Simulation summary

With PET-OMat-S (machine-learned potential), we obtain for an As-on-Te substitution (site 1 of 2) in In1 Sc1 Te2 (space group No. 160) (1 in every 14 substituted) a substitution energy of 0.9 eV.
Calculations on a Sb-on-Si substitution in C5 Mo4 Si1 W2 (space group No. 156) (1 in every 4 substituted) with HSE06 yield a substitution energy of 2.6 eV.
With HSE06, we obtain for a Bi-on-Nb substitution in CuAu-type NbIr (1 in every 16 substituted) a substitution energy of 2.0 eV.
Calculations on a Ga-on-Ni substitution in Ni1 O6 Os1 Tl2 (space group No. 225) (1 in every 4 substituted) with r2SCAN (remark: not the ground state) yield a substitution energy of -1.7 eV.
Calculations on Zn substituting for Pd (next to 4 Hf and 8 Pd) in HfPd6Al (space group P4/mmm) (1 in 24) with BEEF-vdW (remark: doubtful: it includes the strain energy of another functional's geometry) yield a substitution energy of 0.0 eV.
Calculations on a Bi-on-Ca substitution in orthorhombic CaSnO₃ (1 in every 8 substituted) with r2SCAN yield a substitution energy of 6.4 eV.
With r2SCAN, we obtain for an Au-on-Hg substitution in Hg1 S2 Se1 Zn2 (space group No. 156) (1 in every 4 substituted) a substitution energy of 1.1 eV.
With rVV10, we obtain for a Cl-on-Se substitution (site 3 of 4) in Mo1 Se8 Ti2 W1 (space group No. 44) (1 in every 16 substituted) a substitution energy of -1.2 eV.
With r2SCAN, we obtain for a Mg-on-Cu substitution (next to 4 Al and 4 Cu) in D03 Cu₃Al (1 in every 24 substituted) a substitution energy of 0.7 eV.
Calculations on a Sn-on-As substitution in As1 In4 N1 P2 (space group No. 6) (1 in every 4 substituted) with r²SCAN+rVV10 yield a substitution energy of 1.8 eV.
With r2SCAN, we obtain for a Ru-on-Fe substitution in Fe1 Pd3 (space group No. 194) (1 in every 6 substituted) a substitution energy of 1.1 eV.
Calculations on Co substituting for Au in TiAu4 (space group C2/m) (1 in 24) with PBEsol yield a substitution energy of 0.2 eV.
Calculations on Al substituting for Ga (site 2 of 2) in InGa3As2Sb2 (space group C2) (1 in 12) with r2SCAN yield a substitution energy of -0.2 eV.
With optB86b-vdW, we obtain for a Ca-on-Mg substitution in Mg1 Sn2 Y1 (space group No. 123) (1 in every 8 substituted) (remark: doubtful: it includes the strain energy of another functional's geometry) a substitution energy of -0.4 eV.
With r2SCAN, we obtain for an As-on-P substitution (next to 1 B) in Al1 B1 In1 P3 (space group No. 156) (1 in every 27 substituted) a substitution energy of 0.5 eV.
Calculations on a Te-on-S substitution (site 2 of 3) in a sheet of Hf1 Pt2 S3 Se3 (1 in every 9 substituted) with r2SCAN yield a substitution energy of -0.1 eV.
Calculations on a Cd-on-vanadium substitution in D022 VAl₃ (1 in every 9 substituted) with PBEsol yield a substitution energy of 2.7 eV.
Calculations on Co substituting for Ni in Rb2NiAs2 (space group C2/c) (1 in 6) with HSE06 (remark: doubtful: it includes the strain energy of another functional's geometry) yield a substitution energy of 0.5 eV.
With PBEsol, we obtain for a Pd-on-vanadium substitution in pyrochlore Y₂V₂O₇ (1 in every 8 substituted) a substitution energy of 5.0 eV.
With MACE-MPA-0 (machine-learned potential), we obtain for a Hf-on-Sn substitution (6-fold site) in O4 Sn3 (space group No. 14) (1 in every 12 substituted) (remark: doubtful: it includes the strain energy of another functional's geometry) a substitution energy of -5.5 eV.
With r2SCAN, we obtain for a Ta-on-Sn substitution in O4 Sn2 Ti1 (space group No. 135) (1 in every 8 substituted) (remark: doubtful: a missing or small moment may come from starting with too little spin, or none) a substitution energy of 0.7 eV.
With LDA, we obtain for Bi substituting for Mo in Mo3Te4 (space group R-3) (1 in 12) (remark: doubtful: it includes the strain energy of another functional's geometry) a substitution energy of 2.9 eV.
With SCAN+rVV10, we obtain for a Sb-on-Se substitution (site 4 of 4) in S4 Se4 Ta1 W3 (space group No. 8) (1 in every 8 substituted) (remark: doubtful: it includes the strain energy of another functional's geometry) a substitution energy of 2.1 eV.
With PET-MAD-S 1.6 (machine-learned potential), we obtain for a Na-on-Sn substitution in hexagonal Ti₃Sn (1 in every 6 substituted) a substitution energy of 4.1 eV.